Simulation summary

crystal	symmetry	system	method	remark	result
Hf3NbMo2N6	R3	neutral Hf vacancy (site 1 of 3), 48-atom cell	EV93	-	average DOS within approximately ±0.4 eV of the Fermi level 0.370 states/eV per atom
hcp silver	-	Pd at a substitutional site, substituted fraction x = 1/36	r2SCAN+SOC	-	average DOS within approximately ±0.4 eV of the Fermi level 0.282 states/eV per atom
FeSi-type PdAl	-	vanadium-for-Pd substitution, 3.12% V substitution	MS0	doubtful	average DOS within approximately ±0.4 eV of the Fermi level 0.235 states/eV per atom
Nb5V	C2/m	-	DFT (r2SCAN)	-	average DOS within approximately ±0.4 eV of the Fermi level 1.385 states/eV per atom
Hf2Zr2MoC5	R3m	neutral missing Hf atom (site 1 of 2), 30-atom host supercell	OFR2	doubtful: the cells may differ in a second way, such as a distortion that only some of them made, so their differences needn't come from the stated change	average DOS within approximately ±0.4 eV of the Fermi level 0.366 states/eV per atom
manganese(II) nitride (Mn3N2)	I4/mmm	F-for-N substitution, substituted fraction x = 1/16	DFT (r2SCAN)	-	average DOS within approximately ±0.4 eV of the Fermi level 0.349 states/eV per atom; spin polarization P close to the Fermi level -0.29 %; net spin magnetisation per cell 0.110 μB; largest atomic spin magnetic moment 3.693 μB
PtTiNb2S8	P3m1	W-for-Nb substitution (site 2 of 2), substituted fraction x = 1/8	GFN1-xTB (tight binding)	-	average DOS within approximately ±0.4 eV of the Fermi level 0.877 states/eV per atom
Mg2Au9Ag	P4/mmm	-	hybrid DFT (HSE06)	-	average DOS within approximately ±0.4 eV of the Fermi level 0.241 states/eV per atom